DFT results

Calculations on the (211) face of B2 CoAl [Pm-3m, #221] with r²SCAN yield a workfunction of 4.57 eV. Calculations on the (121) face of BeVF4 [Cmcm, #63] with r2SCAN+rVV10 yield an E_surf of 0.83 J/m2.